According to r2SCAN+rVV10, a substrate-free Hf0.5Zr0.5O2 film with a thickness of 8 cation layers, cut parallel to the (101) plane of the polar Pca21 crystal (c-axis polarization, plane-by-plane Hf/Zr alternation, top and bottom each with 3 NH in place of O per 37 Å² cell) (remark: not checked against measurements; it may have no barrier to the lower form; only metastable) has a mean bond length of NH bound to 3 cations (at the polarization's positive face) of 2.29 Å, a mean Bader charge of NH bound to 3 cations (at the polarization's positive face) of -1.22 e, a mean bond length of NH2 bound to 2 cations (at the polarization's positive face) of 2.34 Å, a mean Bader charge of NH2 bound to 2 cations (at the polarization's positive face) of -0.65 e, a mean bond length of O bound to 2 cations (at the polarization's positive face) of 2.06 Å and a mean Bader charge of O bound to 2 cations (at the polarization's positive face) of -1.29 e.
According to r2SCAN+rVV10, a vacuum-separated HfO2 (101) slab containing 5 cation planes and constructed from the tetragonal structure (space group P42/nmc) (reference cell for hkl: 3.6 × 3.6 × 5.2 Å, O → NH substitutions per face: 2 per 45 Å²) (remark: not checked against measurements; it may have no barrier to the lower form; only metastable) has a mean bond length of NH bound to 3 cations (at the surface) of 2.32 Å, a mean Bader charge of NH bound to 3 cations (at the surface) of -1.24 e, a mean bond length of O bound to 3 cations (at the surface) of 2.19 Å, a mean Bader charge of O bound to 3 cations (at the surface) of -1.35 e, a mean bond length of O bound to 4 cations (at the surface) of 2.20 Å and a mean Bader charge of O bound to 4 cations (at the surface) of -1.34 e.